DFT results

Calculations on 1T-PtSe2 in P-3m1 (-2% biaxial strain in the (0001) plane) with r2SCAN meta-GGA yield a density of states within about 0.2 eV of the Fermi energy of 0.185 states/eV per atom and a Fermi-surface average of v<sub>F</sub> of 4.367 10⁵ m/s.